Calculated properties

formula, symmetry, case, functional, result
TaWAl, Fmm2, -, r2SCAN meta-GGA, density of states within about 0.2 eV of the Fermi energy 0.390 states/eV per atom
intermetallic Pt₅In, "P6̄2m, no. 189", -1.6% (0001) biaxial strain, DFT (PBEsol), density of states within about 0.2 eV of the Fermi energy 1.056 states/eV per atom; energy difference ΔE with respect to the unstrained lattice 8.739 meV/atom; average of the two in-plane principal stresses (tension taken as positive) -5.668 GPa
ordered Zr₀.₅Ti₀.₅Si, "Amm2, no. 38", -, DFT (PBEsol), density of states within about 0.2 eV of the Fermi energy 0.326 states/eV per atom; avg. Fermi velocity v_F 3.830 10⁵ m/s; G_VRH 93.79 GPa; polycrystalline Young's modulus (Hill) 233.2 GPa; isotropically averaged Drude plasma energy 3.217 eV; ρ × λ (directional average) 23.36 10⁻¹⁶ Ω m²
V6Pd2CuAu, Amm2, -1% uniaxial strain along [001], r2SCAN meta-GGA, density of states within about 0.2 eV of the Fermi energy 0.807 states/eV per atom; energy difference ΔE with respect to the unstrained lattice 0.264 meV/atom; applied uniaxial stress (σ > 0 for tension) -0.865 GPa
AgIn, Pmma, -, HSEsol+SOC, density of states within about 0.2 eV of the Fermi energy 0.218 states/eV per atom; avg. Fermi velocity v_F 10.32 10⁵ m/s
calcium lanthanum platinum nitride CaLa₂PtN, "P4/mmm, no. 123", -, r2SCAN meta-GGA, density of states within about 0.2 eV of the Fermi energy 0.817 states/eV per atom
intermetallic Ru₇Rh, "Fmm2, no. 42", -, r2SCAN meta-GGA, density of states within about 0.2 eV of the Fermi energy 0.792 states/eV per atom
B2 NiMn, Pm-3m, -, HISS, density of states within about 0.2 eV of the Fermi energy 0.127 states/eV per atom; spin polarisation of the electronic states near the Fermi level 100 %; largest atomic spin magnetic moment 4.143 μB